Calculated properties

We ran DFT-LDA on FeCo2PtN [P4/mmm] (ε_biax = +2% in the (001) plane) and found that its net moment is 1.12 μB/atom.

Experiment gives MnCo2Sn (L21) a saturation moment per atom of 1.27 μB (spontaneous magnetisation at 4.2 or 5 K). When MnCo2Sn [I4/mmm] is calculated with BLYP (remark: not the ground state), the net moment is 0.00 μB/atom.

We ran r2SCAN meta-GGA on UFe6Ge6 [P6/mmm] and found that its net moment is 1.23 μB/atom.

We ran r2SCAN meta-GGA on Cd2CrAl3O8 [R-3m] and found that its net moment is 0.21 μB/atom.

We ran DFT (PBEsol) on B19 TiAu martensite (under uniaxial strain of -0.75% in the [010] direction) and found that its net moment is 0.25 μB/atom.

We ran DFT (PBEsol) on Fe2Pt2CoNi2 [C2/m] (with the lattice vectors of Fe2Pt2PdNi2) and found that its net moment is 1.35 μB/atom.

We ran r2SCAN meta-GGA on CrPd9Ag2 [P4/mmm] (collinear AFM, moments changing sign from one (110) plane to the next) (remark: doubtful) and found that its net moment is 0.00 μB/atom.

When VMn3Te8 [R-3m] is calculated with r2SCAN+rVV10, the net moment is 0.90 μB/atom.

When Ru2Ir9Co [P4/mmm] (+1% (100) biaxial strain, out-of-plane dimension fixed) is calculated with optPBE-vdW (remark: doubtful), the net moment is 0.06 μB/atom.

We ran TM on Ru2FeAl [Fm-3m] (+1.6% (110) biaxial strain, out-of-plane dimension fixed) (remark: not the ground state) and found that its net moment is 0.78 μB/atom.

When VReFe4 [F-43m] is calculated with r2SCAN meta-GGA, the net moment is 1.71 μB/atom.

When Mn2CrGeS6 [R3] (under uniaxial strain of +4.5% in the [0001] direction) is calculated with r2SCAN meta-GGA, the net moment is 1.01 μB/atom.

When Fe2Rh4InGa [P4/mmm] is calculated with MGGAC, the net moment is 1.12 μB/atom.

When NpIr2Si2 [P4/nmm] (+2.25% uniaxial strain along [001]) is calculated with HSE06 hybrid DFT (remark: not the ground state), the net moment is 0.79 μB/atom.

We ran MS-PBEl on WMn2B4 [Immm] (ε_biax = +3% in the (010) plane) and found that its net moment is 0.54 μB/atom.

When Fe3AlN4 [R3m] is calculated with DFT-LDA (remark: doubtful), the net moment is 0.00 μB/atom.